DFT results

InN3ScY (space group C2/m, monoclinic), ordered, space group C2/m, 71% unlike pairs / DFT-PBEsol / formation energy per atom: -1.2 eV per atom
Fe3Sb (space group Pm-3m, cubic) / DFT-PBEsol / formation energy per atom: 0.1 eV per atom
Al3AsPSb (space group P3m1, trigonal) / PET-OMat-S (machine-learned potential) / formation energy per atom: -0.4 eV per atom
PbMgSe2 (space group P3m1) / DFT-PBE / formation energy per atom: -0.8 eV per atom
Br3Rb4Sb3 (space group Cm, monoclinic) / DFT-PBE / formation energy per atom: -1.1 eV per atom
C2GeSi2 (space group R3m, rhombohedral) / DFT (LDA) / formation energy per atom: 0.6 eV per atom
ordered Hf0.6Ti0.4N (space group I4/mmm, tetragonal) / DFT-PBEsol / formation energy per atom: -1.9 eV per atom
Mo2NbReSe8 (space group Imm2, orthorhombic) / DFT-r2SCAN (remark: doubtful: it includes the strain energy of another functional's geometry) / formation energy per atom: -0.7 eV per atom
CsNaF2 (space group R-3m) / SevenNet-0+D3(BJ) (machine-learned potential) / formation energy per atom: -2.6 eV per atom
AlC2CdZr4 (space group P-6m2, hexagonal) / PET-OMat-S (machine-learned potential) / formation energy per atom: -0.6 eV per atom
GaGeSbSe4 (space group I-4m2, tetragonal) / rev-vdW-DF2 / formation energy per atom: -0.2 eV per atom
zinc germanium nitride (space group R-3m, rhombohedral) / MACE-MPA-0 (machine-learned potential) / formation energy per atom: 0.2 eV per atom